Li4ZrTiSi2O10 in P4mm by RPBE -> calculated band gap 3.31 eV
Pb$_3$ZrNb$_2$O$_9$ in Cm by DFT-PBEsol -> calculated band gap 0.00 eV
MgHfO$_3$ in R3c by DFT-HSE06 -> calculated band gap 6.93 eV
ScGaO3 in P63cm by HSE03 -> calculated band gap 4.73 eV
Zn2SnSiO6 in R3 by PBE0@PBE -> calculated band gap 4.99 eV
BiSbS$_3$ in Cm by r2SCAN+D3(BJ) -> calculated band gap 0.79 eV
ZrMo$_2$O$_8$ in P-3m1, ε$_{biax}$ = +0.75% in the (0001) plane by HSE06@PBE -> calculated band gap 4.90 eV
high quartz (SiO$_2$) by HSE06@PBE -> calculated band gap 7.45 eV [experimental value: SiO2 (amorphous, fused silica): band gap = 9.0 eV (298 K)]